Hf$_{27.9}$La$_{7.4}$O$_{60.1}$N$_{4.5}$ glass by r2SCAN with HSE06's shift (remark: a learned potential made the glass) => calculated optical band gap E$_{g}$ from the Tauc plot 4.35 eV, RI at 633 nm 2.118
germanium-arsenic-tellurium-selenium glass (22 at.% Ge, 43 at.% As, 9 at.% Te and 26 at.% Se) by r2SCAN with HSE06's shift (remark: a learned potential made the glass; this method failed a lab check: Tauc gap, between like materials) => calculated optical band gap E$_{g}$ from the Tauc plot 0.931 eV
germanium-selenium-sulfur glass (48 at.% Ge, 45 at.% Se and 7 at.% S) by r2SCAN with HSE06's shift (remark: a learned potential made the glass; this method failed a lab check: Tauc gap, between like materials) => calculated optical band gap E$_{g}$ from the Tauc plot 0.923 eV
Hf$_{25.7}$Sr$_{11.5}$O$_{62.8}$ glass by r2SCAN with HSE06's shift (remark: a learned potential made the glass) => calculated optical band gap E$_{g}$ from the Tauc plot 5.47 eV, RI at 633 nm 1.950
Si$_{22.2}$Na$_{15.6}$Li$_{6.7}$O$_{55.6}$ glass by r2SCAN with HSE06's shift (remark: a learned potential made the glass) => calculated optical band gap E$_{g}$ from the Tauc plot 5.55 eV, RI at 633 nm 1.494
Si$_{30.1}$Sr$_{4.9}$O$_{65}$ glass by r2SCAN with HSE06's shift (remark: a learned potential made the glass) => calculated optical band gap E$_{g}$ from the Tauc plot 6.86 eV, RI at 633 nm 1.526
Si$_{21.3}$Mg$_{18.1}$O$_{60.6}$ glass by r2SCAN with HSE06's shift (remark: a learned potential made the glass) => calculated optical band gap E$_{g}$ from the Tauc plot 5.90 eV, RI at 633 nm 1.573
Zr$_{22.6}$Ta$_{9.2}$O$_{68.2}$ glass by r2SCAN with HSE06's shift (remark: a learned potential made the glass) => calculated optical band gap E$_{g}$ from the Tauc plot 4.87 eV, RI at 633 nm 2.149
a-Zr-Y-Sr-Hf-O (cation ratio Zr:Y:Sr:Hf = 40:25:23:12) by r2SCAN with HSE06's shift (remark: a learned potential made the glass) => calculated optical band gap E$_{g}$ from the Tauc plot 5.26 eV, RI at 633 nm 2.021
a-In-Al-Zr-W-O (cation ratio In:Al:Zr:W = 52:25:13:10) by r2SCAN with HSE06's shift (remark: a learned potential made the glass) => calculated optical band gap E$_{g}$ from the Tauc plot 3.69 eV, RI at 633 nm 1.991
Hf$_{21.6}$Ti$_{6.5}$Al$_{6.2}$O$_{65.6}$ glass by r2SCAN with HSE06's shift (remark: a learned potential made the glass) => calculated optical band gap E$_{g}$ from the Tauc plot 4.38 eV, RI at 633 nm 2.100
amorphous Al78Ca12Si10 oxide by r2SCAN with HSE06's shift (remark: a learned potential made the glass) => calculated optical band gap E$_{g}$ from the Tauc plot 5.63 eV, RI at 633 nm 1.668